Relaxed structures from a DFT study of these cases:
- the reaction La* + PEt3(g) → La(PEt3)* at a top La atom (originally bonded to 9 F) on LaF3(0001)
- the reaction La(PEt3)* + 3 F* → La vacancy + LaF3(PEt3)(g) at a top La atom (originally bonded to 9 F) on LaF3(0001)
- the reaction La* + 3 F* → La vacancy + LaF3(g) at a top La atom (originally bonded to 9 F) on LaF3(0001)
- the reaction La* + 3 F* + PEt3(g) → La vacancy + LaF3(PEt3)(g) at a top La atom (originally bonded to 9 F) on LaF3(0001)
- the etch reaction LaF3(s) + PEt3(g) → LaF3(PEt3)(g) of bulk LaF3 (P-3c1)
- a top La atom (originally bonded to 9 F) carrying 1 PEt3 on LaF3(0001)

They can include metastable forms and reference structures, such as a clean host or a free molecule. Learned potentials proposed many of the starting structures, and made any amorphous part.

A slab (C6F81H15La27P), relaxed in r2SCAN+rVV10 with the first 24 atoms held:
130
Lattice="12.3864 0 0 6.1932 10.727 0 0 0 30" pbc="T T F"
F 9.851 0.834 6.003
F 6.738 0.966 6.004
F 1.99 1.778 6.003
F 3.66 4.408 6.004
F 12.938 4.535 6
F 8.18 5.353 6.004
F 9.845 7.982 6
F 6.738 8.114 6.003
F 14.376 8.937 6
F 10.323 3.577 6.57
F 16.513 7.152 6.57
F 10.322 10.725 6.57
F 0 0 7.025
F 6.193 3.575 7.03
F 12.386 7.151 7.018
La 8.314 2.275 7.205
La 4.007 2.389 7.205
La 12.455 2.486 7.204
La 14.505 5.848 7.205
La 10.198 5.968 7.205
La 6.259 6.062 7.205
La 8.312 9.424 7.204
La 16.392 9.543 7.204
La 12.455 9.638 7.205
F 8.258 0.001 8.012
F 2.065 3.575 8.009
F 8.257 7.15 8.01
F 2.276 0.899 8.42
F 5.832 1.154 8.415
F 10.471 1.52 8.415
F 8.471 4.476 8.414
F 12.029 4.733 8.408
F 4.276 5.098 8.418
F 14.659 8.053 8.409
F 5.833 8.307 8.411
F 10.47 8.667 8.409
F 8.108 2.139 9.608
F 12.677 2.383 9.609
F 3.987 2.638 9.61
F 14.298 5.714 9.603
F 6.482 5.957 9.605
F 10.187 6.21 9.605
F 8.108 9.284 9.605
F 12.669 9.526 9.605
F 16.381 9.785 9.606
F 4.126 0.002 10.37
F 10.32 3.575 10.369
F 4.127 7.15 10.376
La 6.179 1.152 10.847
La 10.283 1.22 10.838
La 12.376 4.724 10.834
La 4.091 4.788 10.849
La 8.299 4.789 10.838
La 6.186 8.301 10.832
La 10.283 8.371 10.833
La 14.492 8.365 10.83
F 0.004 0.004 10.904
La 2.115 1.221 10.857
F 6.195 3.58 10.893
F 12.386 7.153 10.899
F 8.256 0 11.285
F 14.445 3.582 11.307
F 8.255 7.156 11.288
F 14.63 6.179 12.05
F 4.232 2.121 12.072
F 12.098 2.437 12.062
F 8.442 2.612 12.067
F 10.414 5.693 12.056
F 5.912 6.009 12.057
F 16.614 9.277 12.061
F 12.093 9.581 12.059
F 8.453 9.758 12.059
F 10.185 0.906 13.274
F 6.553 1.184 13.256
F 1.868 1.438 13.291
F 3.991 4.492 13.283
F 12.675 4.816 13.262
F 8.081 5.062 13.265
F 10.178 8.054 13.27
F 6.515 8.368 13.265
F 14.264 8.595 13.261
F 16.516 7.163 13.645
F 4.138 0.018 13.698
F 10.309 3.573 13.668
La 14.56 6.001 14.437
La 8.37 2.39 14.471
La 12.286 2.474 14.465
La 10.274 5.84 14.461
La 6.107 6.058 14.454
La 16.482 9.418 14.466
La 8.383 9.552 14.457
La 12.31 9.623 14.46
La 4.086 2.285 14.554
F 6.2 3.582 14.688
F 12.38 7.151 14.744
F 18.573 10.724 14.754
F 14.411 3.593 14.989
F 8.253 7.15 15.058
F 14.472 10.709 15.051
F 2.552 0.778 15.716
F 5.736 0.926 15.678
F 10.364 1.797 15.699
F 8.746 4.411 15.681
F 11.822 4.518 15.691
F 4.159 5.425 15.688
F 14.945 7.995 15.68
F 5.641 8.081 15.686
F 10.381 8.948 15.692
H 1.18 1.984 17.032
H 6.399 4.324 17.01
H 14.356 4.481 17.441
P 3.816 2.972 17.695
H 12.426 3.09 17.847
C 13.397 2.599 17.92
H 5.784 0.77 18.056
C 2.133 3.621 18.097
C 6.317 4.253 18.095
H 4.396 5.205 18.263
H 3.257 0.756 18.366
H 6.839 3.339 18.383
C 4.855 4.249 18.529
H 6.858 5.094 18.533
C 3.897 1.516 18.822
H 13.361 1.901 18.758
C 5.304 0.96 19.017
H 14.526 4.005 19.123
H 5.271 0.02 19.572
H 5.93 1.651 19.583
H 4.762 4.133 19.615
H 3.45 1.787 19.786

A slab (C6F81H15La27P), relaxed in r2SCAN+rVV10 with the first 24 atoms held:
130
Lattice="12.3864 0 0 6.1932 10.727 0 0 0 30" pbc="T T F"
F 9.851 0.834 6.003
F 6.738 0.966 6.004
F 1.99 1.778 6.003
F 3.66 4.408 6.004
F 12.938 4.535 6
F 8.18 5.353 6.004
F 9.845 7.982 6
F 6.738 8.114 6.003
F 14.376 8.937 6
F 10.323 3.577 6.57
F 16.513 7.152 6.57
F 10.322 10.725 6.57
F 0 0 7.025
F 6.193 3.575 7.03
F 12.386 7.151 7.018
La 8.314 2.275 7.205
La 4.007 2.389 7.205
La 12.455 2.486 7.204
La 14.505 5.848 7.205
La 10.198 5.968 7.205
La 6.259 6.062 7.205
La 8.312 9.424 7.204
La 16.392 9.543 7.204
La 12.455 9.638 7.205
F 8.258 0.001 8.018
F 2.065 3.576 8.015
F 8.257 7.15 8.016
F 2.281 0.903 8.418
F 5.832 1.146 8.417
F 10.465 1.522 8.414
F 8.478 4.479 8.413
F 12.029 4.726 8.407
F 4.269 5.102 8.419
F 14.665 8.057 8.409
F 5.834 8.3 8.41
F 10.464 8.67 8.407
F 8.094 2.152 9.608
F 12.672 2.367 9.608
F 4.005 2.644 9.607
F 14.284 5.73 9.605
F 6.478 5.939 9.604
F 10.207 6.214 9.606
F 8.097 9.296 9.603
F 12.664 9.505 9.607
F 16.396 9.789 9.605
F 4.127 0.002 10.359
F 10.32 3.574 10.36
F 4.128 7.15 10.367
La 6.175 1.154 10.85
La 10.287 1.221 10.838
La 12.371 4.725 10.834
La 4.095 4.791 10.848
La 8.301 4.784 10.838
La 6.183 8.302 10.831
La 10.288 8.376 10.833
La 14.493 8.359 10.832
F 0.004 0.004 10.942
La 2.115 1.217 10.854
F 6.196 3.58 10.943
F 12.386 7.153 10.955
F 8.254 0 11.283
F 14.446 3.584 11.299
F 8.257 7.154 11.283
F 4.207 2.112 12.062
F 12.101 2.461 12.06
F 8.462 2.594 12.064
F 10.39 5.678 12.058
F 5.916 6.033 12.053
F 14.655 6.164 12.052
F 16.594 9.269 12.057
F 12.095 9.613 12.062
F 8.47 9.744 12.054
F 10.221 0.907 13.272
F 6.514 1.241 13.274
F 1.849 1.411 13.283
F 4.046 4.491 13.291
F 12.665 4.846 13.261
F 8.056 5.008 13.27
F 10.212 8.05 13.266
F 6.497 8.395 13.26
F 14.243 8.568 13.259
F 16.512 7.165 13.645
F 4.136 0.01 13.696
F 10.317 3.575 13.669
La 6.095 6.047 14.449
La 14.557 6.009 14.442
La 4.104 2.276 14.546
La 8.375 2.41 14.467
La 12.289 2.466 14.463
La 10.29 5.84 14.463
La 16.489 9.419 14.463
La 8.378 9.554 14.45
La 12.302 9.618 14.466
F 6.206 3.587 14.787
F 12.382 7.151 14.792
F 18.571 10.721 14.787
F 14.422 3.592 14.963
F 8.251 7.141 15.017
F 14.468 10.719 15.008
F 2.55 0.784 15.702
F 5.715 0.889 15.706
F 10.357 1.801 15.697
F 8.773 4.424 15.692
F 11.838 4.505 15.692
F 4.143 5.449 15.697
F 14.948 8.014 15.679
F 5.647 8.069 15.682
F 10.362 8.936 15.69
H 1.209 2 17.045
H 6.74 3.735 17.265
H 14.44 4.452 17.54
P 3.875 2.916 17.65
C 13.469 2.566 17.971
H 12.5 3.069 17.961
H 4.767 5.082 18.054
H 3.319 0.675 18.206
C 2.222 3.565 18.158
H 5.026 0.949 18.347
C 6.466 3.763 18.321
C 4.99 4.108 18.497
C 4.055 1.366 18.627
H 1.071 1.823 18.771
H 6.706 2.788 18.75
H 7.104 4.503 18.807
H 2.263 3.913 19.195
H 4.725 4.167 19.557
C 3.915 1.475 20.14
H 2.954 1.908 20.428
H 3.984 0.49 20.605
H 4.7 2.097 20.574

A slab (C6F81H15La27P), relaxed in r2SCAN+rVV10 with the first 24 atoms held:
130
Lattice="12.3864 0 0 6.1932 10.727 0 0 0 30" pbc="T T F"
F 9.851 0.834 6.003
F 6.738 0.966 6.004
F 1.99 1.778 6.003
F 3.66 4.408 6.004
F 12.938 4.535 6
F 8.18 5.353 6.004
F 9.845 7.982 6
F 6.738 8.114 6.003
F 14.376 8.937 6
F 10.323 3.577 6.57
F 16.513 7.152 6.57
F 10.322 10.725 6.57
F 0 0 7.025
F 6.193 3.575 7.03
F 12.386 7.151 7.018
La 8.314 2.275 7.205
La 4.007 2.389 7.205
La 12.455 2.486 7.204
La 14.505 5.848 7.205
La 10.198 5.968 7.205
La 6.259 6.062 7.205
La 8.312 9.424 7.204
La 16.392 9.543 7.204
La 12.455 9.638 7.205
F 8.258 0 8.025
F 2.065 3.575 8.025
F 8.257 7.151 8.024
F 2.289 0.91 8.411
F 5.834 1.136 8.414
F 10.454 1.525 8.41
F 8.484 4.487 8.412
F 12.031 4.716 8.405
F 4.259 5.105 8.416
F 14.674 8.063 8.406
F 5.835 8.29 8.409
F 10.454 8.673 8.408
F 8.076 2.172 9.605
F 12.659 2.337 9.606
F 4.035 2.646 9.607
F 14.264 5.755 9.602
F 6.469 5.914 9.602
F 10.235 6.221 9.604
F 8.077 9.321 9.605
F 12.656 9.477 9.607
F 16.424 9.794 9.606
F 4.127 0 10.344
F 10.318 3.577 10.346
F 4.129 7.148 10.353
La 2.115 1.206 10.848
La 10.293 1.226 10.835
La 12.365 4.731 10.833
La 4.101 4.792 10.848
La 8.298 4.779 10.837
La 6.176 8.306 10.832
La 10.295 8.377 10.837
La 14.494 8.35 10.83
La 6.167 1.159 10.85
F 0.002 0.002 11.008
F 6.196 3.58 11.002
F 12.386 7.155 11.015
F 14.444 3.582 11.276
F 8.257 7.156 11.267
F 14.447 10.726 11.268
F 5.926 6.065 12.05
F 14.682 6.141 12.048
F 4.173 2.097 12.067
F 12.102 2.501 12.057
F 8.488 2.576 12.056
F 10.357 5.675 12.053
F 16.559 9.247 12.057
F 8.507 9.719 12.057
F 12.089 9.651 12.061
F 10.28 0.898 13.263
F 1.794 1.344 13.256
F 6.49 1.289 13.268
F 4.109 4.483 13.278
F 12.629 4.919 13.257
F 8.036 4.962 13.273
F 10.281 8.059 13.285
F 6.475 8.444 13.264
F 14.199 8.508 13.258
F 4.128 0.034 13.717
F 10.324 3.565 13.665
F 16.511 7.16 13.651
La 6.093 6.036 14.449
La 14.539 6.031 14.442
La 8.371 2.418 14.457
La 12.286 2.433 14.461
La 10.312 5.826 14.458
La 16.502 9.412 14.463
La 8.368 9.584 14.456
La 12.284 9.609 14.461
La 4.114 2.3 14.559
F 6.217 3.591 14.848
F 14.42 3.592 14.881
F 12.369 7.158 14.886
F 14.464 10.714 14.942
F 18.562 10.705 14.86
F 8.262 7.145 14.963
F 2.494 0.874 15.679
F 5.742 0.885 15.702
F 10.337 1.783 15.688
F 8.808 4.421 15.696
F 11.856 4.462 15.682
F 4.098 5.421 15.676
F 5.648 8.037 15.688
F 14.959 8.034 15.682
F 10.332 8.998 15.715
H 5.788 5.251 17.171
H 14.192 4.304 17.275
H 6.75 2.732 17.452
P 4.385 2.816 17.717
H 7.456 4.993 17.737
H 4.871 0.509 18.035
H 2.323 0.631 17.968
C 6.404 4.816 17.962
C 6.119 3.322 18.122
C 14.29 4.015 18.322
H 13.804 3.045 18.429
C 4.302 1.22 18.64
H 3.81 4.967 18.59
C 3.374 3.976 18.734
C 2.895 0.687 18.894
H 13.733 4.735 18.924
H 6.151 5.366 18.869
H 6.361 2.998 19.138
H 9.137 10.412 19.324
H 2.352 1.318 19.599
H 4.836 1.345 19.588
H 3.484 3.724 19.795

A molecule (C6F3H15LaP), relaxed in r2SCAN+rVV10:
26
C6F3H15LaP
La -1.22 2.477 1.982
F 0.138 1.728 3.458
F -3.299 2.374 2.436
F -0.543 4.13 0.807
P -0.332 0.178 -0.037
C 1.188 -0.603 0.64
C 0.936 -1.333 1.957
C -1.439 -1.241 -0.429
C -0.829 -2.389 -1.227
C 0.213 0.786 -1.685
C 1.114 2.015 -1.583
H 1.91 0.202 0.796
H 1.614 -1.271 -0.115
H 1.863 -1.766 2.334
H 0.559 -0.647 2.718
H 0.219 -2.147 1.835
H -1.833 -1.603 0.524
H -2.294 -0.811 -0.959
H -0.45 -2.055 -2.193
H -1.58 -3.157 -1.416
H -0.007 -2.86 -0.687
H 0.718 -0.023 -2.22
H -0.694 1.027 -2.248
H 0.621 2.835 -1.057
H 2.041 1.787 -1.054
H 1.387 2.37 -2.577

A molecule (C6F3H15LaP), relaxed in r2SCAN+rVV10:
26
C6F3H15LaP
La 2.847 -0.025 2.134
F 1.143 0.015 3.435
F 3.671 1.891 1.675
F 4.189 -1.665 2.343
P 0.573 -0.318 -0.064
C 0.609 -1.218 -1.669
C -0.673 -1.267 -2.494
C -0.877 -0.986 0.87
C -2.261 -0.429 0.548
C 0.088 1.398 -0.51
C 0.189 2.333 0.696
H 0.953 -2.231 -1.442
H 1.417 -0.752 -2.242
H -0.488 -1.758 -3.451
H -1.453 -1.83 -1.982
H -1.059 -0.269 -2.706
H -0.846 -2.07 0.717
H -0.65 -0.824 1.927
H -2.53 -0.547 -0.501
H -3.014 -0.946 1.145
H -2.327 0.631 0.793
H -0.92 1.405 -0.931
H 0.768 1.724 -1.302
H 1.229 2.477 0.998
H -0.36 1.946 1.557
H -0.217 3.317 0.457
